Simulation summary

Q: What does PBEsol ΔSCF on r2SCAN+rVV10 geometries give for a surface Ru atom (bonded to 9 Ru, and to O and Ru of the adsorbate; 0.1 Å above the adsorbate-free surface's top heavy atom) beside the adsorbed product of the step RuO4 → RuO3* + O* on pristine Ru(0001) (coverage 0.99 × 10¹⁴ cm⁻²) (remark: its lab check passed, but had no case like this; the product may have lower forms)?
A: The Ru 3d5/2 binding energy (referenced to the Fermi level, calibrated to one measured line) is 280.14 eV and the ruthenium 3d5/2 core-electron binding energy shift (ΔCEBE) from the same level in the substrate is 0.15 eV.

Task: estimate the PBEsol ΔSCF on r2SCAN+rVV10 geometries result for a surface Ru atom (bonded to 6 Al and 4 Ru, and to Cl of the adsorbate; level with the adsorbate-free surface's top heavy atom; one of 3 alike) beside reacted WCl5 (split into Cl3W (on Al and Ru) and 2 × Cl (on Al and Ru)) on clean RuAl(110) surface (coverage 1.00 × 10¹⁴ cm⁻²) (remark: its lab check passed, but had no case like this; its calibration, in a metal, may not carry over; other products may be lower).
Answer: Ru 3d5/2 binding energy (referenced to the Fermi level, calibrated to one measured line) 278.67 eV